DFT results

Within r2SCAN+rVV10 on rescaled r2SCAN geometries, one P atom captured by the Ru monovacancy in tetragonal Ru2Al3 in No. 139 (remark: not checked against measurements) is found to have a log10 of the vacancies per host atom needed to trap half of the P (100 °C) of -62.3, a log10 of the vacancies per host atom needed to trap half of the P (400 °C) of -34.9 and a log10 of the vacancies per host atom needed to trap half of the P (800 °C) of -22.2.